DFT results

crystal; space group; system; method; remark; result
K2Pb2AsSb; P3m1; neutral Sb interstitial, 24-atom cell, from the pure elements; BEEF-vdW; doubtful: it includes the strain energy of another functional's geometry; formation energy 2.0 eV
Fe4Co3; I4/mmm; -; PET-OMat-S (machine-learned potential); -; bulk modulus 177 GPa
Sr2Sb2O2Te3; C2/m, #12; -; MACE-MPA-0+D3(BJ) (machine-learned potential); -; volume 26 Å³ per atom
Ca2Cu3O5; Cmmm, #65; Y-for-Ca substitution (Y_{Ca}), substituted fraction x = 1/8; PBEsol; -; density of states within about 0.4 eV of the Fermi level 0.245 states/eV per atom
Rb2As2SSe3; P1; Ge substituting for As (site 1 of 2), 1 in 8; HSE06; -; "computed widest gap near the Fermi level 1.125 eV; computed gap between filled and empty levels 1.125 eV; net spin moment of the cell 1 μB; largest spin moment on one atom 0.189 μB"
L21 MnCo2Al; -; Fe-for-Co substitution (Fe_{Co}), substituted fraction x = 1/16; LDA; -; "density of states within about 0.4 eV of the Fermi level 0.792 states/eV per atom; spin polarisation near the Fermi level 71.85 %; net spin moment of the cell 31.04 μB; largest spin moment on one atom 2.529 μB"
In4Sn; C2/m; Pb substituting for Sn, 1 in 6; PBEsol; -; "mean distance from the doped site to its 8 nearest neighbours 3.137 Å; change in volume per atom 0.674 %"
MoMnAs; F-43m, #216; -; PET-OMat-S (machine-learned potential); -; bulk modulus 176 GPa
RhAl3; P6_3/mmc, #194; (0001) surface plane, film thickness 7.7 Å; PET-MAD-S 1.6 (machine-learned potential); -; surface energy 1.6 J/m²
Au3Ag2Sn2; C2/m, #12; (110) surface plane, film thickness 7.6 Å; HSE06; doubtful: the cells may differ in a second way, such as a distortion that only some of them made, so their differences needn't come from the stated change; work function 4.4 eV
WV3Se8; -; neutral V vacancy (site 3 of 3) in a sheet, 36-atom cell; PBEsol; -; "height between the outermost atoms 3.344 Å; mean outward shift of the defect site's first shell of neighbours -0.054 Å; largest shift of a host atom 0.108 Å"
GeSiC2; Ama2, #40; -; LDA; -; density of states within about 0.2 eV of the Fermi level 0.283 states/eV per atom
Cd2HgS2Te; I-4m2, #119; Au-for-Cd substitution (Au_{Cd}), substituted fraction x = 1/10; r2SCAN; -; "net spin moment of the cell 1 μB; largest spin moment on one atom 0.189 μB"
Co2Si3; -; (0001) film, about 9 Å thick, with Al for the outermost Si; r2SCAN; -; density of states within about 0.2 eV of the Fermi level 0.280 states/eV per atom
La2AgSi; P2_1/m, #11; (010) surface plane, film thickness 8.8 Å; mBEEF; -; work function 2.9 eV
Au4InBiSb2; I4/mmm, #139; Ag-for-Bi substitution (Ag_{Bi}), substituted fraction x = 1/4; HSE06; -; density of states within about 0.4 eV of the Fermi level 0.421 states/eV per atom